DFT (r2SCAN) run on As1 Rh4 Si3 (space group Pm, monoclinic) finished: mean Bader basin volume V_Bader of Rh = 16.5 Å^3, mean Bader basin volume V_Bader of Si = 11.1 Å^3, mean Bader basin volume V_Bader of As = 14.7 Å^3
r²SCAN+rVV10 run on Ir1 Sb2 Sr6 (space group P-62m, hexagonal) finished: ΔH_f = -0.74 eV atom⁻¹
r²SCAN+rVV10 run on C36H16N4O2 (space group P-1, triclinic) finished: mean Bader basin volume V_Bader of C = 9.5 Å^3, mean Bader basin volume V_Bader of H = 6.3 Å^3, mean Bader basin volume V_Bader of O = 18.4 Å^3, mean Bader basin volume V_Bader of N = 13.6 Å^3
DFT (r2SCAN) run on Pt2 Si1 Sn1 (space group Pmmn, orthorhombic) finished: reflectance (λ = 450 nm) = 58 %, reflectance (λ = 550 nm) = 56 %, reflectance (λ = 633 nm) = 56 %, reflectance (λ = 650 nm) = 56 %